compound & space group & theory & theoretical lowest direct bandgap [eV] \\
\hline
CdSiBr$_{6}$ & R-3 & GW (G₀W₀@r2SCAN) & 2.880 \\